DFT results

RuAl (ruthenium monoaluminide) in Pm-3m, no. 221, [1-11]-oriented step edge on the (110) face, unreconstructed, one layer high, from the vicinal (6 5 -1) surface with terraces 13.4 Å wide, for the Al atom with 12 neighbours within 3.09 Å by DFT-PBEsol -> z − z_bulk (z along the outward normal of the vicinal surface) 0.02 Å, mean bond-length relaxation (d − d_bulk)/d_bulk -0.1 %